DFT results

We ran r2SCAN+U on KCo2ScF8 in C2/m and found that its CBM effective mass is 43.00 mₑ.

We ran r2SCAN+rVV10 on triclinic C4H16N2O10 in P-1 and found that its average Bader charge of C is 1.02 e, its average Bader charge of H is 0.46 e, its average Bader charge of O is -0.91 e and its average Bader charge of N is -1.15 e.

We ran r2SCAN on monoclinic Zr2CN in C2/c and found that its position of the reflectivity dip is 510 nm and its reflectance at the dip is 18 %.

We ran HSE06 on rhombohedral ScVO3 in R-3 and found that its largest magnitude of the magnetisation integrated over one V-centred atomic sphere is 1.56 μ_B.

When cubic HfFeIrGa in F-43m is calculated with r2SCAN, the B/G is 1.89, the longitudinal acoustic velocity is 4.79 km/s, the transverse elastic wave velocity v_t is 2.66 km/s, the average elastic wave velocity v_m is 2.97 km/s, the Debye temperature θ_D is 361 K and the κ_L,min is 0.94 W m-1 K-1.

We ran r2SCAN on monoclinic LiRuF4 in P21/c and found that its n(Ru 4d) per atom summed over filled states is 6.0, its occupied Ru 4d band center relative to the valence band maximum is -2.20 eV, its n(F 2p) per atom summed over filled states is 5.6 and its occupied F 2p band center relative to the valence band maximum is -5.39 eV.

We ran r2SCAN on monoclinic Y11Ni4Ge6 in C2/m and found that its distance between nearest nickel atoms is 2.34 Å, its shortest Ni–Ge bond length is 2.45 Å, its shortest Y–Ni bond length is 2.75 Å and its shortest Y–Ge bond length is 2.95 Å.

When rhombohedral Mg2Ni3Zn in R-3m is calculated with r2SCAN, the compression modulus is 122 GPa.

When tetragonal Ba2SrPt4Sn3 in P-4m2 is calculated with r2SCAN, the DOS(E_F) (with SOC) is 0.53 per eV per atom.

When hexagonal TaRhGa in P-62m is calculated with r2SCAN, the Im ε_inter at ħω = 3 eV is 20 and the Im ε_inter at ħω = 5 eV is 16.

We ran r2SCAN on Ta3Rh in P4/mmm and found that its density of states at the Fermi energy is 0.73 per eV per atom.

We ran r2SCAN on cubic RhPdAs in F-43m and found that its n(As 4p) per atom summed over filled states is 3.4 and its occupied As 4p band center relative to the Fermi level is -5.61 eV.